First-principles data

1. TlNdS2 (Fd-3m): PBEsol energy to lift an f electron into the empty bands, in the Hubbard-I limit 6.0 eV